[GFN1-xTB (tight binding)] InAl3GaP3As2 (Cm): energy relative to the composition-weighted average of InAl4P3As2 and InGa4P3As2 in their Imm2 forms = -19.80 meV per atom